One NH3 molecule in fluorine-doped silicate glass (SiOF) with 7 at% F (Si₃₆F₈O₆₈ supercell) (energetically preferred site in one glass model, centered 2.32 Å from the nearest atom of the unperturbed network, closest approach H–F at 2.00 Å) was studied in PBE0-D3(BJ) on r2SCAN+rVV10 geometries (remark: not checked against measurements; the glass is a bond-switching model), where its energy of solution from the gas phase (negative if energetically favourable) equals -0.57 eV.